With DFT (PBEsol), we obtain for hexagonal Al3Ag2Sr (P6/mmm, #191) a basal-plane resistivity scaling figure of merit (ρ_0λ) of 15.83 10⁻¹⁶ Ω m², a c-axis resistivity–mean free path product of 15.98 10⁻¹⁶ Ω m², a Poisson's ratio (Hill) of 0.234, a longitudinal sound velocity v_l (polycrystalline) of 5.148 km s⁻¹, a polycrystalline transverse sound velocity of 3.032 km s⁻¹ and a Debye temperature from elastic constants of 369.9 K. With DFT (PBEsol), we obtain for tetragonal CuLiBa2 (P4/mmm, #123) a basal-plane resistivity scaling figure of merit (ρ_0λ) of 14.86 10⁻¹⁶ Ω m², a c-axis resistivity–mean free path product of 23.77 10⁻¹⁶ Ω m², a Poisson's ratio (Hill) of 0.256, a longitudinal sound velocity v_l (polycrystalline) of 2.568 km s⁻¹, a polycrystalline transverse sound velocity of 1.472 km s⁻¹ and a Debye temperature from elastic constants of 150.8 K. Calculations on tetragonal ordered HfTa0.5Nb0.5Ge (P-4m2, #115) with DFT (PBEsol) yield a basal-plane resistivity scaling figure of merit (ρ_0λ) of 15.70 10⁻¹⁶ Ω m², a c-axis resistivity–mean free path product of 29.88 10⁻¹⁶ Ω m² and a Poisson's ratio (Hill) of 0.353. Calculations on hexagonal CuLaGe (P-6m2, #187) with r2SCAN meta-GGA yield a basal-plane resistivity scaling figure of merit (ρ_0λ) of 30.53 10⁻¹⁶ Ω m² and a c-axis resistivity–mean free path product of 40.69 10⁻¹⁶ Ω m².